Computed values

GaB3As4 (P-43m, No. 215) | DFT-LDA | conduction-band effective mass: 0.26 m₀
In (Fm-3m), (001) surface, 16.8 Å film | PW91 | work function: 3.92 eV [experimental value: In (I4/mmm): work function 4.15 eV (polycrystal)]
niobium titanium oxide NbTi3O8 (Cmmm, No. 65), In-on-Ti substitution (In_Ti) (site 1 of 2), 1-in-6 replacement | optB88-vdW (remark: doubtful) | electronic density of states near the Fermi level (within about 0.4 eV): 0.219 states/eV per atom
HgZn4S3Te2 (R3m) | Stillinger-Weber (force field) | volume: 24.0 Å³ per atom
Si3CGe2 (Cm), neutral C-on-Ge antisite, 30-atom cell | DFT (PBE) | average outward displacement of the defect's nearest neighbors: -0.341 Å | max. displacement of host atoms: 0.378 Å
SrCaAsI (Pmm2), neutral Ca vacancy, 32-atom cell, from the pure elements | vdW-DF-C09 (remark: doubtful: it includes the strain energy of another functional's geometry) | formation energy E_f: 2.55 eV
Sr2AuC, (001) film, about 10 Å thick, with Hg for the outermost Au | r2SCAN+D3(BJ) | work function: 2.84 eV
hafnium titanate(100) slab (I-4m2, No. 119), 7.7 Å thick film | rSCAN (remark: doubtful: it includes the strain energy of another functional's geometry) | γ_surf: 0.89 J/m²
Sc2In2AlN5 (C2/m), neutral In vacancy, 30-atom cell | HSE06 hybrid DFT (remark: doubtful: the moment doesn't fit the electron count, so bands are partly filled on this k-mesh) | theoretical widest gap in the density of states around EF: 2.220 eV | theoretical E_LUMO − E_HOMO: 0.000 eV | total spin magnetic moment of the cell: 0.750 μ_B | largest single-site spin moment (m_max): 0.360 μ_B
rhodium tantalum oxide RhTaO4 (I41md, No. 109), (110) slab, 4.7 Å thick film | r2SCAN meta-GGA | electron affinity χ: 6.24 eV
hafnium dioxide (Pca21, No. 29), neutral interstitial Li atom (Li_i), 24-atom supercell, Hf-rich conditions | optB88-vdW (remark: doubtful: it includes the strain energy of another functional's geometry) | formation energy E_f: 2.13 eV
2H-stannic sulfide (P-3m1, No. 164), isolated sheet, number of layers: 4 | PBE+D3(BJ) | cleavage energy Ecl: 0.34 J/m²